DFT results

MgNZr2 (space group R3m, #160) by PET-MAD-S 1.6 (machine-learned potential) => Voigt–Reuss–Hill shear modulus 47.90 GPa, VRH-averaged elastic modulus E 123.1 GPa, stiffness matrix element C11 191.6 GPa, stiffness matrix element C12 61.74 GPa, stiffness matrix element C13 50.05 GPa, stiffness matrix element C33 156.2 GPa
CaCdPd (001) (space group Pnma, #62), 8.4 Å thin film by GGA-PBEsol => surface energy per unit area 1.02 J/m^2
As4Rh6Sc (space group P-6m2, #187), Sb-for-As substitution (9-fold site), site fraction 1/12 by r²SCAN => N(E) within ~0.4 eV of EF 0.512 states/eV per atom
Fe2Ru4Si3Ti3 (space group Imm2, #44) by r²SCAN => K0 258 GPa